First-principles data

According to r²SCAN, Ba$_3$Ta$_4$O$_{12}$ [Im-3m, #229] (remark: the crystal is unstable) has an energy released on reaction with solid Cu of 0.44 eV per Cu atom.